* Zn2MnPuO6 (C2/c): r2SCAN+U mean atoms-in-molecules (AIM) charge on Zn 1.34 e, mean atoms-in-molecules (AIM) charge on Mn 1.84 e, mean atoms-in-molecules (AIM) charge on Pu 2.61 e, mean atoms-in-molecules (AIM) charge on O -1.19 e
* CoInF5 (#15): r2SCAN+U shifted to the HSE06 gap direct absorption edge (α = 1 μm⁻¹) 5.14 eV, calculated onset–gap separation (E_onset − E_gap) 1.37 eV, direct absorption edge (α = 10 μm⁻¹) 6.33 eV, α_direct at λ = 589 nm 0.00 per μm, ideal solar cell efficiency for a 0.5 μm thick absorber with direct absorption only 0.0 %
* SrIn3Bi3 (#11): r2SCAN+rVV10 mean Sr Bader volume 21.8 Å3, mean In Bader volume 28.1 Å3, mean Bi Bader volume 37.5 Å3
* LaGa3 (#194): DFT (r2SCAN) EFG tensor eigenvalue Vzz for La -2.25 ×10²¹ V/m², (Vxx − Vyy)/Vzz at the La site 0.00, magnitude of CQ(La) 11.2 MHz, highest NQR transition frequency for La 2.40 MHz, EFG tensor eigenvalue Vzz for Ga -1.39 ×10²¹ V/m², (Vxx − Vyy)/Vzz at the Ga site 0.57
* Ag5SbS4 (#36): DFT (r2SCAN) energy separation between the two highest valence bands 0.03 eV
* Gd6CoCl10 (P-1): r2SCAN+rVV10 elastic stiffness constant C45 4.7 GPa, elastic stiffness constant C46 -1.4 GPa, elastic stiffness constant C56 -0.9 GPa
* CaMg2Ga10 (Fmmm): DFT (r2SCAN) ρλ figure of merit along the worst transport axis 12.0 ×10⁻¹⁶ Ω m²
* La2MgRh3Si4 (#115): DFT (r2SCAN) ρλ figure of merit along the worst transport axis 35.0 ×10⁻¹⁶ Ω m²
* Ti3IrAl2C (#227): DFT (r2SCAN) B0 190 GPa
* CeNp3O8 (Cmmm): r2SCAN+U n(Ce 5d) per atom summed over filled states 1.3, mean energy of the filled cerium 5d states measured from the valence band edge -4.11 eV, n(Ce 4f) per atom summed over filled states 0.8, mean energy of the filled cerium 4f states measured from the valence band edge -2.45 eV, n(Np 6d) per atom summed over filled states 1.3, mean energy of the filled neptunium 6d states measured from the valence band edge -4.20 eV
* C8H11ClCuN2O3S (#2): r2SCAN+rVV10 mean Cl Bader volume 28.0 Å3
* LaMn2GeP (#107): DFT (r2SCAN) EFG tensor eigenvalue Vzz for La -0.30 ×10²¹ V/m², (Vxx − Vyy)/Vzz at the La site 0.00, magnitude of CQ(La) 1.49 MHz, highest NQR transition frequency for La 0.319 MHz, EFG tensor eigenvalue Vzz for Mn -0.91 ×10²¹ V/m², (Vxx − Vyy)/Vzz at the Mn site 0.00
* Co(NH3)2Cl2 (#12): r2SCAN+U+rVV10 bulk/shear modulus ratio 2.23, longitudinal sound velocity vL 4.31 km s⁻¹, shear wave velocity 2.28 km s⁻¹, vm 2.55 km s⁻¹, characteristic Debye temperature Θ 346 K, κph,min 1.0 W/(m·K)
* Hg2Ni2OF6 (#227): r2SCAN+U valence-band separation Ev1 − Ev2 within the VBM spin channel 0.06 eV
* La2ScNiRh2Sn3 (#38): DFT (r2SCAN) calculated SOC-corrected band gap 0.00 eV
* Ra6NpO8 (#225): r2SCAN+U cell volume per atom 24 A^3/atom